First-principles data

Calculations on Si₃Ge:O (P-4m2, [O] = 7.5×10²⁰ cm⁻³, 2.08% of Si sites) (ordered alloy host, neutral periodic dopants, site surrounded by 2 Si and 2 Ge, undoped r2SCAN lattice kept, Wyckoff site symmetry mm2, no SOC) with LAK on r²SCAN geometries (remark: not checked against measurements) yield an energy of the conduction valley at 0.33 along Γ→Z above the CBM, undoped host of 0.156 eV.